compound & symmetry & case & measured & method & EA [eV] \\
\hline
TiO$_2$(10$\bar{1}$1) & P3$_1$21 & d$_{slab}$ = 3.9 Å & TiO2 (phase not stated): electron affinity 4.1 eV & DFT-PBEsol & 4.9 \\